Q: What does r2SCAN+rVV10 give for K2CdNpS4 (P2/m, monoclinic)?
A: The separation of the two highest valence bands in the VBM spin channel is 0.18 eV.

Task: estimate the r2SCAN+rVV10 result for TlBaPb2Cl8 (Pmmm, orthorhombic).
Answer: separation of the two highest valence bands in the VBM spin channel 0.51 eV